Calculated properties

With r2SCAN+rVV10, we obtain for YCaSb (No. 139) a total DOS at the Fermi energy calculated with SOC of 0.55 per eV per atom. Calculations on W₅V₄Ta₂ (No. 2) with DFT-r2SCAN yield a total DOS at the Fermi energy calculated with SOC of 0.91 per eV per atom and a cohesive energy including spin-orbit coupling of 6.54 eV atom⁻¹. With r2SCAN+rVV10, we obtain for Y5GeTe4 (I4/m) a total DOS at the Fermi energy calculated with SOC of 0.46 per eV per atom. Calculations on Ga₇IrCa₂ (No. 115) with DFT-r2SCAN yield a total DOS at the Fermi energy calculated with SOC of 0.36 per eV per atom.